Al1 Cr1 N2 Ti4 (P-6m2), (11-20)-oriented surface, 4.4 Å thick layer by DFT-PBEsol → density of states within about 0.2 eV of the Fermi level 0.826 states/eV per atom, largest spin moment on one atom 0.000 μB
Mo1 Pd2 (R-3m) by MS-B86bl → density of states within about 0.2 eV of the Fermi level 1.048 states/eV per atom, mean Fermi velocity 4.254 10⁵ m/s
LaRhGa, (10-10) film, about 12 Å thick (on the ordered crystal's own axes), with Zr for the outermost La by HSE12s → density of states within about 0.2 eV of the Fermi level 0.510 states/eV per atom
TaW2Mo8 (C2/m), (110) surface, 12.4 Å film by EV93 → density of states within about 0.2 eV of the Fermi level 0.733 states/eV per atom
NbSnS2Se2 (C2/m), sheet, 1 layer by SCAN+rVV10 → density of states within about 0.2 eV of the Fermi level 0.419 states/eV per atom
HfZrCSi (P4/mmm), (110) surface, 10.0 Å film by DFT-r2SCAN → density of states within about 0.2 eV of the Fermi level 0.156 states/eV per atom
La1 Nb1 O1 P1 (P4/nmm), (100)-oriented surface, 10.0 Å thick layer by DFT-r2SCAN → density of states within about 0.2 eV of the Fermi level 0.465 states/eV per atom
Ta2NbWC4 (R3m) by DFT-r2SCAN → density of states within about 0.2 eV of the Fermi level 0.333 states/eV per atom
Mg1 N1 Sc2 (P6$_3$/mmc), (10-10)-oriented surface, 8.3 Å thick layer by DFT (LDA) → density of states within about 0.2 eV of the Fermi level 0.952 states/eV per atom
Ir1 Si1 Ta1 (Pnma), (110)-oriented surface, 9.7 Å thick layer by DFT-PBEsol → density of states within about 0.2 eV of the Fermi level 0.610 states/eV per atom
Rh5 Ru1 Y6 (Cmmm), (010)-oriented surface, 14.3 Å thick layer by DFT-HSE06 → density of states within about 0.2 eV of the Fermi level 0.432 states/eV per atom
Co2 Ge1 Zn1 (P4/mmm), (110)-oriented surface, 6.0 Å thick layer by r2SCAN+rVV10 → density of states within about 0.2 eV of the Fermi level 0.856 states/eV per atom
Ag4 Ca5 Zn1 (P4/mmm), (110)-oriented surface, 10.3 Å thick layer by DFT-HSE06 → density of states within about 0.2 eV of the Fermi level 0.658 states/eV per atom
Cu2 Mg3 Rh1 (P4/mmm), (110)-oriented surface, 6.6 Å thick layer by r2SCAN+SOC (remark: doubtful) → density of states within about 0.2 eV of the Fermi level 0.317 states/eV per atom
Co3 Ni3 W2 (R32) by DFT-r2SCAN → density of states within about 0.2 eV of the Fermi level 0.650 states/eV per atom
plutonium tribromide (Cmcm) by optPBE-vdW (remark: doubtful) → density of states within about 0.2 eV of the Fermi level 1.708 states/eV per atom, spin polarisation near the Fermi level 100 %